Calculated properties

Ag5Cu2 (space group R-3m) by DFT (PBEsol) -> DOS near E_F (about ±0.4 eV) 0.271 states/eV per atom
YNi4Sb2 (space group P4_2/mnm, No. 136) by DFT (PBEsol) -> DOS near E_F (about ±0.4 eV) 0.761 states/eV per atom
Hf3Zr4TiN8 (space group P3m1), C substituting for N (site 2 of 8), 12.5% C by DFT (PBEsol) -> DOS near E_F (about ±0.4 eV) 0.260 states/eV per atom
TaW2S4Se2 (space group Cm) by r2SCAN+D3(BJ) -> DOS near E_F (about ±0.4 eV) 0.281 states/eV per atom
ZrNbGe2Sb2 (space group P4mm, No. 99) by HSE06 hybrid DFT -> DOS near E_F (about ±0.4 eV) 0.248 states/eV per atom
Mo2V3Co (space group R-3m) by r2SCAN+rVV10 -> DOS near E_F (about ±0.4 eV) 1.225 states/eV per atom
Ru3PtPd2Si3 (space group Pm, No. 6) by r2SCAN meta-GGA -> DOS near E_F (about ±0.4 eV) 0.642 states/eV per atom
CaRh4P3 (space group P4/mmm, No. 123) by r2SCAN meta-GGA -> DOS near E_F (about ±0.4 eV) 0.358 states/eV per atom
AuAgCu2 (space group Pmmm, No. 47), neutral Cu on the Ag site, 32-atom supercell by r2SCAN meta-GGA -> DOS near E_F (about ±0.4 eV) 0.264 states/eV per atom
Sc10Ge3As3 (space group P-62m, No. 189), neutral Ge on the As site, 32-atom supercell by vdW-DF2 -> DOS near E_F (about ±0.4 eV) 0.767 states/eV per atom
UAs (space group Fm-3m) by r2SCAN+SOC -> DOS near E_F (about ±0.4 eV) 1.507 states/eV per atom
Ba3Ru2BiO9 (space group P-3m1), neutral Ru vacancy, 30-atom cell by DFT (PBEsol) -> DOS near E_F (about ±0.4 eV) 0.551 states/eV per atom
La2Au3ZnGa4 (space group P-4m2, No. 115), Ge dopant on a Ga site (site 1 of 3), 1/16 substitution by SOGGA -> DOS near E_F (about ±0.4 eV) 0.460 states/eV per atom
La2Ir4CuGa3 (space group P-4m2, No. 115), neutral La on the Ga site (4-fold site), 30-atom supercell by r2SCAN+D3(BJ)-ATM -> DOS near E_F (about ±0.4 eV) 0.399 states/eV per atom
Ti3Nb3Co7 (space group R3m, No. 160), neutral missing Co atom (site 3 of 3), 52-atom supercell by r2SCAN meta-GGA (remark: doubtful) -> DOS near E_F (about ±0.4 eV) 1.038 states/eV per atom, spin polarization P close to the Fermi level -18.10 %, highest spin moment of any atom 1.791 μB
ordered Ni5Al0.5In2.5 (space group Immm, No. 71) by r2SCAN meta-GGA -> DOS near E_F (about ±0.4 eV) 0.572 states/eV per atom, energy of mixing ΔE_mix (reference states: Ni5Al3 and Ni5In3, both in space group Cmmm) 10.40 meV atom⁻¹
PdNiSn2 (space group P4mm, No. 99) by DFT (PBEsol) -> DOS near E_F (about ±0.4 eV) 0.374 states/eV per atom
MgRh2In (space group Fm-3m, No. 225), Ag dopant on a Rh site, 1/16 substitution by MGGAC -> DOS near E_F (about ±0.4 eV) 0.281 states/eV per atom
CuSn2S4 (space group I4_1/amd, No. 141), Zn dopant on a Cu site, 1/4 substitution by DFT (PBEsol) -> DOS near E_F (about ±0.4 eV) 0.396 states/eV per atom
ordered Mg0.5Zn0.5Sc (space group P4/mmm, No. 123), neutral Sc on the Zn site, 32-atom supercell by GAM -> DOS near E_F (about ±0.4 eV) 1.058 states/eV per atom
Hf2NiAl3 (space group P6_3/mmc, No. 194), neutral Al on the Ni site, 36-atom supercell by AM05 -> DOS near E_F (about ±0.4 eV) 0.769 states/eV per atom
Sc3Hf2N4 (space group C2/m, No. 12), F dopant on a N site (next to 3 Hf and 3 Sc), 1/12 substitution by optPBE-vdW -> DOS near E_F (about ±0.4 eV) 0.352 states/eV per atom
Sc4SbTe4 (space group C2/m), neutral Te vacancy (5-fold site), 27-atom cell by r2SCAN meta-GGA -> DOS near E_F (about ±0.4 eV) 0.454 states/eV per atom
Co2Zr3Si4 (space group C2/m, No. 12) by r2SCAN+SOC -> DOS near E_F (about ±0.4 eV) 0.567 states/eV per atom